Calculations on Sc₃RuCoAl₃Ga (P6̄) with r²SCAN+rVV10 (remark: doubtful: it includes the strain energy of another functional's geometry) yield a formation energy referenced to the P6̄ phases of Sc₃RuCoGa₄ and Sc₃RuCoAl₄ of -39.77 meV/atom.